Compound & Space group & Theory & Formation energy [eV atom⁻¹] \\
\hline
Al5N2As3 & R3m & DFT (PBEsol) & -0.43 \\